Calculations on the gas-phase insertion IrCl(CO)3 + SiF2 → Ir(SiClF2)(CO)3 with ωB97X-D3(BJ) yield an Ir···Cl distance for the cleaved bond in the product of 3.66 Å, an Ir-Cl Mayer BO (cleaved bond, product) of 0.03, a length of the newly formed Ir–Si bond in the product of 2.39 Å, a Mayer bond order of the new Ir-Si bond in the product of 0.80, a length of the newly formed Si–Cl bond in the product of 2.05 Å and a Mayer bond order of the new Si-Cl bond in the product of 1.17.
With ωB97X-D3(BJ), we obtain for the pre-reactive complex for gas-phase ligand exchange between IrCl3 and SiH3N(CH3)2 to give Ir(N(CH3)2)Cl2 and SiH3Cl (triplet state) a r(Ir–Cl) of the scissile bond of 2.27 Å, an Ir-Cl Mayer bond order (bond broken by the reaction) of 0.93, a r(Si–N) of the scissile bond of 1.74 Å, a Si-N Mayer bond order (bond broken by the reaction) of 1.02, a r(Ir–N) for the bond made in the reaction of 2.45 Å and a Mayer bond order of the new Ir–N bond made by the reaction of 0.31.